1. amorphous SiO2 with 4.1 OH/nm², H2 adsorbed on a full inhibitor layer of benzotriazole (bound by benzotriazole + OH* → C6H4N3* + H2O; 2.1 per nm²), 1.45 nm² cell, gas at 10 Pa: transition-state theory on ωB97M-V//r2SCAN+rVV10 (remark: r2SCAN+rVV10 missed its lab check on layers' densities and losses; one patch of a glass that a learned potential made; the slab has a lower form) log10 of the equilibrium fractional coverage by the intact molecule at 250 °C, ignoring reactions -6.9